Simulation summary

| formula | symmetry | case | functional | ΔHf of the defect at EF = E_VBM + Eg/2 in its most favorable growth limit [eV] | interstitial formation energy at mid-gap (elemental reference) [eV] |
|---|---|---|---|---|---|
| stannite Cu2ZnSiTe4 | I-42m, No. 121 | S at an interstitial site | the study of a defect (r2SCAN+rVV10, against HSE06's band edges) | 2.15 | 1.03 |